Calculated properties

When CaCoO2 in P4/mmm, tetragonal is calculated with PW91, the cell volume per atom is 11.6 Å3/atom.

We ran SevenNet-l3i5 (machine-learned potential) on HZO in P2_1/c, monoclinic and found that its cell volume per atom is 13.0 Å3/atom.

When rhombohedral lanthanum aluminate in R-3c, rhombohedral is calculated with GW (G0W0 from PBEsol), the computed bandgap energy is 5.72 eV. In experiments on LaAlO3 (R-3c), the band gap is 5.6 eV (perovskite).

We ran PBEsol on CsMgF3 in Pm-3m (-1.5% uniaxial strain along [111]) and found that its cell volume per atom is 14.5 Å3/atom.

We ran PBE on SiGe in Pmma, orthorhombic (under uniaxial strain of -2.4% in the [001] direction) and found that its computed bandgap energy is 0.34 eV. As measured, Si0.5Ge0.5 (alloy, amorphous) has an optical gap of 1.43 eV (film, hydrogenated a-Si,Ge:H, about 50 at.% Ge, magnetron sputtered, Tauc plot).

We ran WC on ditantalum nitride in P-3m1, trigonal and found that its density of states within about 0.2 eV of the Fermi energy is 0.389 states/eV per atom and its Fermi velocity averaged over the Fermi surface is 6.488 10⁵ m/s.

When Ga2SeS in P3m1, trigonal (-1.5% (0001) biaxial strain) is calculated with PBE+D3(BJ), the strain perpendicular to the (0001) plane is 0.788 %.

When MgCdZn3O5 in R3m, rhombohedral (-3% (10-10) biaxial strain) is calculated with SevenNet-l3i5+D3(BJ) (machine-learned potential), the total energy per atom referenced to zero strain is 12.26 meV atom⁻¹ and the average in-plane normal stress (+ tensile, − compressive) is -5.008 GPa.

We ran PBE on Pb2MgS2Se in P-3m1, trigonal (+3% (0001) biaxial strain) and found that its total energy per atom referenced to zero strain is 11.53 meV atom⁻¹ and its average in-plane normal stress (+ tensile, − compressive) is 2.430 GPa.

We ran PBE on Al3In in Pm-3m, cubic (-0.75% (111) biaxial strain) and found that its lattice parameter a is 4.242 Å, its mass density is 4.259 g/cm3, its mean distance to the closest neighbouring atom is 2.984 Å, its minimum distance from In to its nearest neighbors is 2.984 Å, its maximum first-shell In–neighbour separation r_max is 3.015 Å and its strain perpendicular to the (111) plane is 0.783 %.

When Pd2Si in Fm-3m is calculated with PBE (remark: without LO-TO splitting), the top zone-centre optical mode is 305 cm⁻¹.

We ran LDA on Pb2SnTiO6 in P4/mmm, tetragonal and found that its formation energy from the elements is -2.19 eV atom⁻¹.